clean (110)-oriented GaAs surface, surface Ga atom (bonded to 3 As, and to Cl of the adsorbate; 0.3 Å below the adsorbate-free surface's top heavy atom) beside reacted Si2Cl6 (split into Cl5Si2 (on As) and Cl (on Ga)), coverage 0.74 per nm² by r2SCAN+rVV10 (remark: other products may be lower) → shortest Ga-As bond distance 2.43 Å, largest bond length d(Ga–As) 2.55 Å, length of the Ga-Cl bond to the adsorbed species 2.20 Å